According to r²SCAN+rVV10, SiH2(NHtBu)2 adsorbed on bare Cu2O(111) (coverage 0.81 per nm², intact) (remark: at best metastable, as a reacted form is lower in r2SCAN+rVV10) has a d_min(N_ads-Cu_surf) of 2.00 angstrom, a smallest H-acceptor separation among adsorbate-donated N-H···O hydrogen bonds of 1.86 angstrom, a largest-magnitude change in Si-N bond length on adsorption (signed) of 0.078 angstrom, a largest-magnitude change in C-N bond length on adsorption (signed) of 0.059 angstrom and a largest-magnitude change in N-H bond length on adsorption (signed) of 0.018 angstrom.